SiMe3(NHSiMe3) adsorbed on α-quartz SiO2(0001) with 9.7 geminal silanols per nm², coverage 0.70 per nm², intact by r²SCAN+rVV10 (remark: this method missed its lab check) → electronic adsorption energy ΔE_ads, exothermic negative -0.77 eV